DFT results

compound & symmetry & case & method & calculated band gap [eV] & expt. \\
\hline
I$_{6}$Pb$_{5}$S$_{2}$ & #12 & 2D sheet, 2-layer & LDA & 1.74 & bulk I6Pb5S2 (C2/m): optical gap = 2.0 eV (single crystal, 298 K, approximate value, reflectance) \\
Mg2NF & I41/amd & - & r²SCAN & 2.94 & - \\
Hf$_{2}$VZn & #123 & (1 1 0) face, 20.8 Å thin film & HSE06 & 0.00 & - \\
AsCu$_{6}$PS$_{4}$Se$_{4}$ & #38 & - & r²SCAN & 0.00 & - \\
V3C & Pnma & (010) surface, 6.5 Å film & HSE06 & 0.00 & - \\
AsCu$_{2}$GaSe$_{4}$ & #121 & (1 0 0) face, 11.4 Å thin film & BEEF-vdW & 0.00 & - \\
Br$_{4}$CaRb$_{2}$ & #12 & (1 0 0) face, 12.2 Å thin film & r²SCAN & 4.90 & - \\
FeMoNiPt & - & (100)-oriented film, thickness t ≈ 7 Å & optB86b-vdW & 0.00 & - \\
Ag$_{2}$BGaO$_{4}$ & #82 & - & HSE06 & 2.07 & - \\
Ta2Re4W & C2/m & - & HISS+SOC & 0.00 & - \\
Mg3Hf2TiN6 & - & (100) film, about 13 Å thick (on the ordered crystal's own axes), with Mn for the outermost Mg & HSE06 & 0.00 & - \\
Cd$_{2}$Pb$_{2}$Se$_{5}$Sn & #166 & (0 1 0) face, 8.4 Å thin film & LAK & 1.37 & - \\